First-principles data

Crystal  Space group  System  Functional  Result
CoPt2Ni3  Cm  (010) surface, 5.3 Å film  HISS  DOS within ~0.2 eV of EF 0.240 states/eV per atom; spin polarization P close to the Fermi level -4.40 %; maximum atom-resolved spin moment 2.530 Bohr magnetons
NiV2O6  Amm2  (010) surface, 10.7 Å film  PBEsol+U  calculated electronic band gap 1.53 eV
Hf₂NiCu₃Al₂  P3m1  tungsten incorporated on the hafnium sublattice (W(Hf)) (14-fold site), substitution level 1/8  vdW-DF3-opt2  ΔE_sub 2.20 eV
AuCu₂SbS₄  I4̄2m  nickel incorporated on the gold sublattice (Ni(Au)), substitution level 1/4  DFT (r2SCAN)  ΔE_sub -0.73 eV